{"formula": "Al2TeSSe", "sg": "Cc, No. 9", "xc": "SevenNet-l3i5 (machine-learned potential)", "shear modulus (VRH average) [GPa]": 11.14, "isotropic Young's modulus in the Voigt–Reuss–Hill (VRH) scheme [GPa]": 28.47, "ν (Hill average)": 0.278, "longitudinal acoustic velocity (polycrystalline average) [km/s]": 3.319, "polycrystalline shear wave velocity [km/s]": 1.840, "elastic Debye temperature θD [K]": 197.4}
{"formula": "Sc2S2Se", "sg": "Immm, No. 71", "xc": "PET-OMat-S+D3(BJ) (machine-learned potential)", "shear modulus (VRH average) [GPa]": 33.65, "isotropic Young's modulus in the Voigt–Reuss–Hill (VRH) scheme [GPa]": 84.07, "ν (Hill average)": 0.249, "longitudinal acoustic velocity (polycrystalline average) [km/s]": 5.336, "polycrystalline shear wave velocity [km/s]": 3.084, "elastic Debye temperature θD [K]": 364.5}
{"formula": "intermetallic WCu4Al3", "sg": "I4/mmm, No. 139", "xc": "SevenNet-l3i5 (machine-learned potential)", "shear modulus (VRH average) [GPa]": 46.93, "isotropic Young's modulus in the Voigt–Reuss–Hill (VRH) scheme [GPa]": 127.8, "elastic modulus C11 [GPa]": 195.0, "elastic modulus C12 [GPa]": 112.1, "elastic modulus C13 [GPa]": 145.2, "elastic modulus C33 [GPa]": 198.7}
{"formula": "intermetallic Nb2TaMo", "sg": "Fm-3m, No. 225", "xc": "SevenNet-0 (machine-learned potential)", "shear modulus (VRH average) [GPa]": 15.49, "isotropic Young's modulus in the Voigt–Reuss–Hill (VRH) scheme [GPa]": 45.32, "elastic modulus C11 [GPa]": 239.8, "elastic modulus C12 [GPa]": 184.4, "elastic modulus C44 [GPa]": 10.27, "ν (Hill average)": 0.463}
{"formula": "In2Si2Te3S3", "sg": "Cm, No. 8", "xc": "SevenNet-l3i5+D3(BJ) (machine-learned potential)", "shear modulus (VRH average) [GPa]": 14.51, "isotropic Young's modulus in the Voigt–Reuss–Hill (VRH) scheme [GPa]": 37.03, "maximum zone-centre vibrational frequency of the computational cell [cm^-1]": 541.0, "ΔH_mix relative to InSiTe3 (P-31m) and InSiS3 (P-31m) [meV atom⁻¹]": -1.548, "ν (Hill average)": 0.276}
{"formula": "Al5PAs2Sb2", "sg": "Imm2, No. 44", "xc": "PET-OMat-S (machine-learned potential)", "shear modulus (VRH average) [GPa]": 35.71, "isotropic Young's modulus in the Voigt–Reuss–Hill (VRH) scheme [GPa]": 89.69, "ν (Hill average)": 0.256, "theoretical Vickers hardness (Hv, empirical model) [GPa]": 5.392, "longitudinal acoustic velocity (polycrystalline average) [km/s]": 5.456, "polycrystalline shear wave velocity [km/s]": 3.125}
{"formula": "BaGaAs (barium gallium arsenide)", "sg": "P3m1, No. 156", "xc": "DFT-PBEsol", "shear modulus (VRH average) [GPa]": 23.15, "isotropic Young's modulus in the Voigt–Reuss–Hill (VRH) scheme [GPa]": 58.83, "elastic modulus C11 [GPa]": 74.45, "elastic modulus C12 [GPa]": 23.60, "elastic modulus C13 [GPa]": 33.15, "elastic modulus C33 [GPa]": 56.76}
{"formula": "GeBiSe3", "sg": "P-31m, No. 162", "xc": "PET-OMat-S+D3(BJ) (machine-learned potential)", "shear modulus (VRH average) [GPa]": 11.13, "isotropic Young's modulus in the Voigt–Reuss–Hill (VRH) scheme [GPa]": 28.88, "elastic modulus C11 [GPa]": 62.45, "elastic modulus C12 [GPa]": 24.39, "elastic modulus C13 [GPa]": 11.73, "elastic modulus C33 [GPa]": 23.67}
{"formula": "Fr3CsBr4Cl4", "sg": "Amm2, No. 38", "xc": "DFT-PBEsol", "shear modulus (VRH average) [GPa]": 4.72, "isotropic Young's modulus in the Voigt–Reuss–Hill (VRH) scheme [GPa]": 12.13, "maximum zone-centre vibrational frequency of the computational cell [cm^-1]": 240.8, "ΔH_mix relative to FrBrCl (C2/m) and CsBrCl (C2/m) [meV atom⁻¹]": 0.483, "ν (Hill average)": 0.284, "longitudinal acoustic velocity (polycrystalline average) [km/s]": 1.926}
{"formula": "intermetallic ZrCuAuZn", "sg": "F-43m, No. 216", "xc": "MACE-MPA-0 (machine-learned potential)", "shear modulus (VRH average) [GPa]": 22.78, "isotropic Young's modulus in the Voigt–Reuss–Hill (VRH) scheme [GPa]": 64.28, "ν (Hill average)": 0.411, "longitudinal acoustic velocity (polycrystalline average) [km/s]": 3.820, "polycrystalline shear wave velocity [km/s]": 1.487, "elastic Debye temperature θD [K]": 195.9}
{"formula": "CaAg5Si (calcium silver silicide)", "sg": "P4/mmm, No. 123", "xc": "SevenNet-l3i5 (machine-learned potential)", "shear modulus (VRH average) [GPa]": 6.92, "isotropic Young's modulus in the Voigt–Reuss–Hill (VRH) scheme [GPa]": 19.97, "elastic modulus C11 [GPa]": 81.64, "elastic modulus C12 [GPa]": 52.49, "elastic modulus C13 [GPa]": 47.76, "elastic modulus C33 [GPa]": 65.70}
{"formula": "intermetallic SrMg2PtGa", "sg": "I4mm, No. 107", "xc": "PET-OMAD-S (machine-learned potential)", "shear modulus (VRH average) [GPa]": 20.34, "isotropic Young's modulus in the Voigt–Reuss–Hill (VRH) scheme [GPa]": 53.96, "elastic modulus C11 [GPa]": 67.99, "elastic modulus C12 [GPa]": 37.60, "elastic modulus C13 [GPa]": 44.96, "elastic modulus C33 [GPa]": 80.30}
{"formula": "ordered Ge0.125Si0.875", "sg": "Cmm2, No. 35", "xc": "DFT-PBEsol", "shear modulus (VRH average) [GPa]": 43.75, "isotropic Young's modulus in the Voigt–Reuss–Hill (VRH) scheme [GPa]": 111.5, "ν (Hill average)": 0.275, "theoretical Vickers hardness (Hv, empirical model) [GPa]": 6.606, "longitudinal acoustic velocity (polycrystalline average) [km/s]": 7.364, "polycrystalline shear wave velocity [km/s]": 4.103}
{"formula": "KGeAs", "sg": "P63mc, No. 186", "xc": "PET-OMAD-S (machine-learned potential)", "shear modulus (VRH average) [GPa]": 20.51, "isotropic Young's modulus in the Voigt–Reuss–Hill (VRH) scheme [GPa]": 50.91, "elastic modulus C11 [GPa]": 63.96, "elastic modulus C12 [GPa]": 22.12, "elastic modulus C13 [GPa]": 18.37, "elastic modulus C33 [GPa]": 51.50}
{"formula": "YPtNi", "sg": "Imma", "xc": "MACE-MPA-0 (machine-learned potential)", "shear modulus (VRH average) [GPa]": 53.44, "isotropic Young's modulus in the Voigt–Reuss–Hill (VRH) scheme [GPa]": 141.3, "ν (Hill average)": 0.323, "longitudinal acoustic velocity (polycrystalline average) [km/s]": 4.308, "polycrystalline shear wave velocity [km/s]": 2.205, "elastic Debye temperature θD [K]": 284.6}
{"formula": "Mg2Cu6C (magnesium copper carbide)", "sg": "Fm-3m, No. 225", "xc": "DFT-PBEsol", "shear modulus (VRH average) [GPa]": 34.67, "isotropic Young's modulus in the Voigt–Reuss–Hill (VRH) scheme [GPa]": 95.32, "elastic modulus C11 [GPa]": 159.6, "elastic modulus C12 [GPa]": 110.3, "elastic modulus C44 [GPa]": 43.59, "ν (Hill average)": 0.375}
{"formula": "ordered Ta0.5Nb0.5W3", "sg": "Cmmm, No. 65", "xc": "PET-OMat-S (machine-learned potential)", "shear modulus (VRH average) [GPa]": 104.6, "isotropic Young's modulus in the Voigt–Reuss–Hill (VRH) scheme [GPa]": 277.3, "ν (Hill average)": 0.326, "longitudinal acoustic velocity (polycrystalline average) [km/s]": 4.849, "polycrystalline shear wave velocity [km/s]": 2.466, "elastic Debye temperature θD [K]": 322.4}
{"formula": "Cd2ZrO4", "sg": "Imma", "xc": "SevenNet-0 (machine-learned potential)", "shear modulus (VRH average) [GPa]": 34.51, "isotropic Young's modulus in the Voigt–Reuss–Hill (VRH) scheme [GPa]": 94.31, "ν (Hill average)": 0.366, "longitudinal acoustic velocity (polycrystalline average) [km/s]": 5.189, "polycrystalline shear wave velocity [km/s]": 2.383, "elastic Debye temperature θD [K]": 325.4}
{"formula": "intermetallic NbMo2", "sg": "Cmmm, No. 65", "xc": "PET-OMAD-S (machine-learned potential)", "shear modulus (VRH average) [GPa]": 74.26, "isotropic Young's modulus in the Voigt–Reuss–Hill (VRH) scheme [GPa]": 200.4, "ν (Hill average)": 0.349, "longitudinal acoustic velocity (polycrystalline average) [km/s]": 5.695, "polycrystalline shear wave velocity [km/s]": 2.743, "elastic Debye temperature θD [K]": 364.5}
{"formula": "intermetallic PdAgZn", "sg": "I4mm, No. 107", "xc": "PET-OMAD-S (machine-learned potential)", "shear modulus (VRH average) [GPa]": 40.80, "isotropic Young's modulus in the Voigt–Reuss–Hill (VRH) scheme [GPa]": 111.2, "elastic modulus C11 [GPa]": 176.7, "elastic modulus C12 [GPa]": 104.8, "elastic modulus C13 [GPa]": 127.0, "elastic modulus C33 [GPa]": 147.0}
{"formula": "V2NbSb (vanadium niobium antimonide)", "sg": "Ama2, No. 40", "xc": "SevenNet-0 (machine-learned potential)", "shear modulus (VRH average) [GPa]": 44.31, "isotropic Young's modulus in the Voigt–Reuss–Hill (VRH) scheme [GPa]": 120.0, "ν (Hill average)": 0.354, "longitudinal acoustic velocity (polycrystalline average) [km/s]": 4.955, "polycrystalline shear wave velocity [km/s]": 2.357, "elastic Debye temperature θD [K]": 310.2}
{"formula": "Sr6SbAs2Br3", "sg": "C2/m, No. 12", "xc": "PET-OMat-S+D3(BJ) (machine-learned potential)", "shear modulus (VRH average) [GPa]": 17.41, "isotropic Young's modulus in the Voigt–Reuss–Hill (VRH) scheme [GPa]": 43.15, "maximum zone-centre vibrational frequency of the computational cell [cm^-1]": 164.0, "ΔH_mix relative to Sr2SbBr (R-3m) and Sr2AsBr (R-3m) [meV atom⁻¹]": 4.029, "ν (Hill average)": 0.239, "longitudinal acoustic velocity (polycrystalline average) [km/s]": 3.440}
{"formula": "Rb2K3AuO2Te", "sg": "Pmm2, No. 25", "xc": "SevenNet-0 (machine-learned potential)", "shear modulus (VRH average) [GPa]": 10.21, "isotropic Young's modulus in the Voigt–Reuss–Hill (VRH) scheme [GPa]": 26.33, "ν (Hill average)": 0.290, "longitudinal acoustic velocity (polycrystalline average) [km/s]": 3.052, "polycrystalline shear wave velocity [km/s]": 1.661, "elastic Debye temperature θD [K]": 173.5}
{"formula": "Cd6S5Te", "sg": "P3m1, No. 156", "xc": "DFT-PBEsol", "shear modulus (VRH average) [GPa]": 15.62, "isotropic Young's modulus in the Voigt–Reuss–Hill (VRH) scheme [GPa]": 42.89, "elastic modulus C11 [GPa]": 78.34, "elastic modulus C12 [GPa]": 48.28, "elastic modulus C13 [GPa]": 41.10, "elastic modulus C33 [GPa]": 88.64}
{"formula": "Zr2CuAs4 (zirconium copper arsenide)", "sg": "P-4m2, No. 115", "xc": "MACE-MPA-0 (machine-learned potential)", "shear modulus (VRH average) [GPa]": 58.64, "isotropic Young's modulus in the Voigt–Reuss–Hill (VRH) scheme [GPa]": 151.2, "elastic modulus C11 [GPa]": 214.3, "elastic modulus C12 [GPa]": 85.90, "elastic modulus C13 [GPa]": 91.27, "elastic modulus C33 [GPa]": 135.9}
{"formula": "TiNi4", "sg": "I4/m", "xc": "EAM (force field)", "shear modulus (VRH average) [GPa]": 61.47, "isotropic Young's modulus in the Voigt–Reuss–Hill (VRH) scheme [GPa]": 162.7, "elastic modulus C11 [GPa]": 222.2, "elastic modulus C12 [GPa]": 107.2, "elastic modulus C13 [GPa]": 132.5, "elastic modulus C33 [GPa]": 190.2}
{"formula": "Ba2ScAgO4", "sg": "P4/mmm", "xc": "MACE-MPA-0+D3(BJ) (machine-learned potential)", "shear modulus (VRH average) [GPa]": 29.46, "isotropic Young's modulus in the Voigt–Reuss–Hill (VRH) scheme [GPa]": 79.32, "elastic modulus C11 [GPa]": 165.1, "elastic modulus C12 [GPa]": 48.96, "elastic modulus C13 [GPa]": 40.80, "elastic modulus C33 [GPa]": 181.8}
{"formula": "Zn3CdSTe3", "sg": "Cm, No. 8", "xc": "Stillinger-Weber (force field)", "shear modulus (VRH average) [GPa]": 26.33, "isotropic Young's modulus in the Voigt–Reuss–Hill (VRH) scheme [GPa]": 69.54, "maximum zone-centre vibrational frequency of the computational cell [cm^-1]": 412.3, "ΔH_mix relative to Zn4STe3 (I-42m) and Cd4STe3 (I-42m) [meV atom⁻¹]": 7.176, "ν (Hill average)": 0.321, "longitudinal acoustic velocity (polycrystalline average) [km/s]": 4.260}
{"formula": "Pb3CdTe4 (lead cadmium telluride)", "sg": "C2/m, No. 12", "xc": "DFT (LDA)", "shear modulus (VRH average) [GPa]": 23.43, "isotropic Young's modulus in the Voigt–Reuss–Hill (VRH) scheme [GPa]": 60.95, "ν (Hill average)": 0.301, "longitudinal acoustic velocity (polycrystalline average) [km/s]": 3.124, "polycrystalline shear wave velocity [km/s]": 1.668, "elastic Debye temperature θD [K]": 177.2}
{"formula": "In3NPAs", "sg": "Imm2, No. 44", "xc": "PET-OMAD-S (machine-learned potential)", "shear modulus (VRH average) [GPa]": 30.39, "isotropic Young's modulus in the Voigt–Reuss–Hill (VRH) scheme [GPa]": 80.38, "ν (Hill average)": 0.323, "theoretical Vickers hardness (Hv, empirical model) [GPa]": 4.589, "longitudinal acoustic velocity (polycrystalline average) [km/s]": 4.506, "polycrystalline shear wave velocity [km/s]": 2.306}
{"formula": "Sr2MgCrO6 (strontium magnesium chromium oxide)", "sg": "I4/m, No. 87", "xc": "PET-OMAD-S (machine-learned potential)", "shear modulus (VRH average) [GPa]": 58.58, "isotropic Young's modulus in the Voigt–Reuss–Hill (VRH) scheme [GPa]": 154.3, "ν (Hill average)": 0.317, "longitudinal acoustic velocity (polycrystalline average) [km/s]": 6.557, "polycrystalline shear wave velocity [km/s]": 3.393, "elastic Debye temperature θD [K]": 503.3}
{"formula": "intermetallic LiZn2GaAl", "sg": "I-4m2, No. 119", "xc": "PET-MAD-S 1.6 (machine-learned potential)", "remark": "doubtful: the cell is unstable against strain in DFT", "shear modulus (VRH average) [GPa]": 26.28, "isotropic Young's modulus in the Voigt–Reuss–Hill (VRH) scheme [GPa]": 68.99, "elastic modulus C11 [GPa]": 75.20, "elastic modulus C12 [GPa]": 59.83, "elastic modulus C13 [GPa]": 35.27, "elastic modulus C33 [GPa]": 149.3}